Calculated properties

According to r²SCAN, ZnSn2BeTe4 (space group C2/m) has an average distance from the Be site to its 6 nearest neighbors of 2.785 angstrom.